[r2SCAN with HSE06 band edges] film of TiAl2 on CdTe (110) (remark: this method failed its lab check): electron Schottky barrier = -0.04 eV, hole Schottky barrier = 1.28 eV
[r2SCAN+rVV10 with HSE06 band edges] NbSe2 (0001) (P63/mmc)/Ta2O5 (111) (C2/c) (remark: this method failed a lab check: a barrier's change between two metals on one substrate): electron Schottky barrier = 2.36 eV, hole Schottky barrier = 2.33 eV
[r2SCAN+rVV10 with HSE06 band edges] P21/m ZrTe3(10-1) on Cmce P(010) (remark: this method failed a lab check: a barrier's change between two metals on one substrate): electron Schottky barrier = 0.27 eV, hole Schottky barrier = 0.12 eV
[DFT-r2SCAN] C49-TiSi2(021) contact to Si(110) with interstitial hydrogen at the interface, 1.19×10¹⁴ cm⁻² (remark: an idealized interface; this method failed its lab check): n-type Schottky barrier height = 0.31 eV, p-type Schottky barrier height = 0.47 eV
[DFT-HSE06] Sb in place of Si at the interface of CoSi2(111) on Si(111), type A, 1.95×10¹⁴ per cm² (remark: an idealized interface; the same calculation in r2SCAN failed its lab check): n-type Schottky barrier height = 0.19 eV, p-type Schottky barrier height = 0.97 eV
[r2SCAN+rVV10 with HSE06 band edges] Re (0001)/MgWO4 (−111): electron Schottky barrier = 0.94 eV
[r2SCAN with HSE06 band edges] ZrRuSi on β-Ga2O3(100) (remark: this method failed its lab check): electron Schottky barrier = 0.21 eV, hole Schottky barrier = 3.98 eV
[r2SCAN with HSE06 band edges] film of TiOs on β-Ga2O3 (001) (remark: this method failed its lab check): electron Schottky barrier = 0.11 eV, hole Schottky barrier = 4.07 eV
[r2SCAN with hybrid band edges] a-Zr0.6Ba0.4O1.6 deposited on 4H-SiC (remark: a learned potential made the glass; this method failed a lab check: barrier for electrons): electron tunneling barrier = 0.598 eV
[r2SCAN with HSE06 band edges] V5Si3 on Ge(110): electron Schottky barrier = 0.60 eV, hole Schottky barrier = 0.05 eV
[r2SCAN+rVV10 with HSE06 band edges] CaAg (001) (Cmcm)/ZnSe (110) (F-43m) (remark: this method failed a lab check: a barrier's change between two metals on one substrate): electron Schottky barrier = 0.95 eV, hole Schottky barrier = 1.39 eV
[r2SCAN with HSE06 band edges] film of YIn on ZnO (10-10) (remark: this method failed its lab check): electron Schottky barrier = -0.49 eV, hole Schottky barrier = 2.99 eV
[r2SCAN with HSE06 band edges] film of Sc3In on Ga2AsP (110) (remark: this method failed its lab check): electron Schottky barrier = 0.84 eV, hole Schottky barrier = 0.97 eV
[r2SCAN+rVV10 with HSE06 band edges] AgMg (110)/SnO2 (110): electron Schottky barrier = -0.70 eV
[r2SCAN+rVV10 with HSE06 band edges] Bi (0001)/Zr-terminated CaZrO3 (010): electron Schottky barrier = 2.93 eV
[r2SCAN with hybrid band edges] a-Nd2O3 deposited on GaN (remark: a learned potential made the glass; this method failed a lab check: barrier for electrons; 4f levels left out): electron tunneling barrier = 1.669 eV
[r2SCAN+rVV10 with HSE06 band edges] MnPt (101) (P4/mmm)/SiSe2 (100) (Ibam) (remark: this method failed a lab check: a barrier's change between two metals on one substrate): electron Schottky barrier = 1.17 eV, hole Schottky barrier = 1.49 eV
[r2SCAN+rVV10 with HSE06 band edges] ML ZrNCl supported on W (110) (remark: this method failed a lab check: a barrier's change between two contacts, against spectra): electron Schottky barrier = 0.094 eV, hole Schottky barrier = 2.787 eV
[r2SCAN+rVV10 with HSE06 band edges] Cmcm Hf3AlN(021) on P21/m TiS3(001) (remark: this method failed a lab check: a barrier's change between two metals on one substrate): electron Schottky barrier = 0.05 eV, hole Schottky barrier = 1.04 eV
[r2SCAN with HSE06 band edges] film of ZrSi2 on Si (110), with segregated O (remark: this method failed its lab check): electron Schottky barrier = 0.44 eV, hole Schottky barrier = 0.68 eV
[r2SCAN with HSE06 band edges] film of Sc2Pt on c-BN (110) (remark: this method failed its lab check): electron Schottky barrier = 3.81 eV, hole Schottky barrier = 1.98 eV
[r2SCAN with hybrid band edges] a-LaYO3 deposited on 4H-SiC (remark: a learned potential made the glass; this method failed a lab check: barrier for electrons): electron tunneling barrier = -0.042 eV
[r2SCAN with HSE06 band edges] film of C49-TiSi2 on AlAs (001) (remark: this method failed a lab check: a barrier's change between two contacts on one III–V crystal; this method failed a lab check: a barrier's change between two nitrides or other such compounds on Si or Ge): electron Schottky barrier = 1.04 eV, hole Schottky barrier = 0.96 eV
[r2SCAN+rVV10 with HSE06 band edges] Ir3Ge7 (100) (Im-3m)/MgO (100) (Fm-3m) (remark: this method failed a lab check: a barrier's change between two metals on one substrate): electron Schottky barrier = 3.11 eV, hole Schottky barrier = 3.58 eV
[r2SCAN with HSE06 band edges] film of NbTe2 on β-Ga2O3 (001) (remark: this method failed its lab check): electron Schottky barrier = 0.47 eV, hole Schottky barrier = 3.72 eV
[r2SCAN with HSE06 band edges] ScRu on AlGaN2(0001) (remark: this method failed its lab check): electron Schottky barrier = 2.26 eV, hole Schottky barrier = 1.92 eV
[r2SCAN+rVV10 with HSE06 band edges] RuAl (110)/TeO2 (101): electron Schottky barrier = 1.67 eV
[r2SCAN with HSE06 band edges] film of V2AlC on AlGaSb2 (001) (remark: this method failed its lab check): electron Schottky barrier = 0.27 eV, hole Schottky barrier = 0.58 eV
[r2SCAN with hybrid band edges] a-Ta0.8Hf0.2O2.06N0.23 deposited on GaN (remark: a learned potential made the glass; this method failed a lab check: barrier for electrons): electron tunneling barrier = 1.359 eV
[r2SCAN+rVV10 with HSE06 band edges] Cu (110) (Fm-3m)/CuInSe2 (110) (I-42d) (remark: this method failed a lab check: a barrier's change between two metals on one substrate): electron Schottky barrier = -0.07 eV, hole Schottky barrier = 0.82 eV
[r2SCAN with HSE06 band edges] film of Dy on InAs (100) (remark: this method failed a lab check: a barrier's change between two contacts on one III–V crystal; this method failed a lab check: a barrier's change between two nitrides or other such compounds on Si or Ge; 4f levels left out): electron Schottky barrier = -0.62 eV, hole Schottky barrier = 0.87 eV
[r2SCAN with HSE06 band edges] film of SrVO3 on 4H-SiC (0001) (remark: this method failed its lab check): electron Schottky barrier = 0.46 eV, hole Schottky barrier = 2.67 eV